transition-state theory on r2SCAN+rVV10 run on a-Si3N4 surface bearing 4.3 NH2 groups and 4.3 NH groups per nm², reaction RuO4 → RuO4* (in which the surface's Si-N bond parts) at a full inhibitor layer of octylphosphonic acid (bound by OctPO3H2 + NH2* → PC8H18O3* + NH3; 4.3 per nm²), in-plane cell area 1.16 nm², pressure of the gas 10 Pa (remark: not checked against measurements; from a constrained structure, not a true saddle; its edge-sharing tetrahedra may be unusually reactive; one patch of a glass that a learned potential made; the final products' energy is unknown; the slab has a lower form; with estimated vibrations) finished: log10(net TOF / s⁻¹) at 150 °C, without competing reactions = -57.4, log10(net TOF / s⁻¹) at 250 °C, without competing reactions = -46.3, log10(net TOF / s⁻¹) at 350 °C, without competing reactions = -38.7
r2SCAN+rVV10 run on perovskite (SrTiO3)_8 cell with 1 Sr missing and W occupying 1 of the Ti positions, lowest arrangement found, stress-free, space group R3 (remark: not checked against measurements) finished: effective CN of Ti atoms = 5.7, largest deviation of Ti from its ideal lattice site = 0.15 Å, mean bond distance around W = 1.907 Å, shortest W bond length = 1.890 Å, effective CN of W atoms = 6, largest deviation of W from its ideal lattice site = 0.02 Å
r2SCAN + a Boltzmann size-effect model run on V3PN (No. 63), (110)-oriented single crystal, current direction [1-10], completely diffuse boundary scattering at the surfaces (remark: not checked against measurements; its bulk resistivity comes from a calculation that missed its lab check; the mean free path is too short for Boltzmann transport to be reliable) finished: resistivity of a 5 nm wide square wire at 295 K = 128 micro-ohm cm, resistivity of a 10 nm wide square wire at 295 K = 108 micro-ohm cm, resistivity of a 20 nm wide square wire at 295 K = 98.8 micro-ohm cm
HSE06 on r2SCAN+rVV10 geometries run on polar orthorhombic (space group No. 29) HfO2 with Ce on 12.5% of cation sites, the dopants arranged to fill adjacent cation planes normal to c in turn, Hf28Ce4O64 simulation cell under stress-free conditions, homogeneous 180° switching through the Pbcm structure with oxygen crossing the metal-atom planes (remark: not checked against measurements) finished: polarization switching barrier = 193.7 meV per formula unit
PBEsol ΔSCF on r2SCAN+rVV10 geometries run on a-Al2O3 (7.2 OH/nm²), F atom (bonded to Al of the surface; accepting an H bond from O) of reacted F2 (split into 2 × F (on Al)), θ = 0.90 nm⁻² (remark: its lab check passed, but had no case like this; one small patch, and a learned potential made the glass; the surface is metastable, as it has a lower form; other products may be lower) finished: F 1s binding energy (referenced to the vacuum level of the adsorbate-free surface, calibrated to one measured line) = 691.18 eV
r2SCAN ΔSCF on r2SCAN+rVV10 geometries run on adsorbate-free Cu (111) facet, Cl atom (bonded to Al) of intact adsorbed AlCl, θ = 1.14 nm⁻² (remark: its lab check passed, but had no case like this) finished: binding energy E_b of the chlorine 2p3/2 level with respect to the Fermi energy after calibration to one experimental line = 199.06 eV
PBEsol at r2SCAN's lattice run on diamond cubic Si (Fd-3m), O on Si's site, charge -1, C2v symmetry finished: average distance between the defect O and its 2 neighbouring Si atoms in a supercell of 64 lattice sites sampled at a single k-point = 1.690 Å
r2SCAN on rescaled PBEsol geometries run on CoAl (Pm-3m), free-standing 1.2 nm thick (110) film, 6 atomic layers, with 8.9 H atoms/nm² adsorbed in an ordered layer on the top face, 300 K, current along [1-10] (remark: not checked against measurements) finished: ballistic conductance divided by width (G_b/W) = 6.37 G₀/nm, G_ballistic/A = 0.412 ×10¹⁵ S/m², area-normalized ballistic conductance relative to bulk = 1.09, CRTA conductivity divided by the bulk value at identical τ = 0.795, fraction of the adsorbate-free film's ballistic conductance along the same lattice direction = 0.971
r²SCAN run on near-interface V_O at the 4H-SiC(11-20)/SiO2 interface, 2.0 Å into the amorphous SiO2 from interface 1, at a site bonded to 2 Si, Fermi level at the VBM of 4H-SiC, against O2 molecules (remark: one site in one model; the carrier is trapped on other atoms nearby; not checked against measurements) finished: defect formation energy in charge state -1 = 8.20 eV
r²SCAN run on InGaZnO4 with an amorphous structure, O atom (bonded to 1 In, 1 Ga and 1 Zn; 3.71 Å from the defect) at interstitial H (charge +1; as a hydroxyl; nearest metals Ga at 2.3 Å, Zn at 2.4 Å, Zn at 2.6 Å, In at 2.8 Å and In at 2.8 Å) (remark: not checked against measurements; a learned potential made the glass; includes a lasting rearrangement of the glass; without the cell's charged background, about 0.2 eV higher per unit of positive charge; with the core hole its sign may differ) finished: initial-state chemical shift of the O 1s binding energy from its mean in the defect-free film = -0.29 eV, defect-induced initial-state shift in the O 1s binding energy of the same atom = -0.33 eV
r2SCAN+rVV10//rev-vdW-DF2 run on reaction Ti(N(CH3)2)3* → Ti(N(CH3)2)2* + N(CH3)2* on N/Ti-terminated TiN(100) (remark: this method puts whole depositions too far uphill) finished: ΔE of reaction with adsorbates at infinite separation = 0.65 eV
HSE06 ΔSCF on r2SCAN+rVV10 geometries run on OH-terminated m-HfO2(-111) (terminal OH: 2.3 nm⁻², bridging OH: 2.3 nm⁻²), surface O atom (bonded to Hf, and to Hf of the adsorbate; 0.1 Å above the adsorbate-free surface's top heavy atom) beside the adsorbed product of the step O-H* + O-Hf(MeCp)2(OMe)* → (O)2Hf(MeCp)2* + MeOH (earlier: Hf(MeCp)2Me(OMe) binds at O-H and loses Me as CH4), θ = 0.76 nm⁻² (remark: its lab check passed, but had no case like this; the product may have lower forms) finished: O 1s binding energy (referenced to the vacuum level of the adsorbate-free surface, calibrated to one measured line) = 534.48 eV, O 1s chemical shift referenced to the substrate's own O 1s line = -0.71 eV